DFT results

Q: What does optB88-vdW+U give for Zn2Ca2S3O (space group Pmm2, no. 25) (remark: doubtful: it includes the strain energy of another functional's geometry)?
A: The energy of mixing from CaZnO2 and CaZnS2 in the Pmmn structure is 110.2 meV/atom.

Task: estimate the r2SCAN+rVV10 result for Zn2Ca2SO3 (space group Pmm2, no. 25) (remark: doubtful: it includes the strain energy of another functional's geometry).
Answer: energy of mixing from CaZnO2 and CaZnS2 in the Pmmn structure 177.9 meV/atom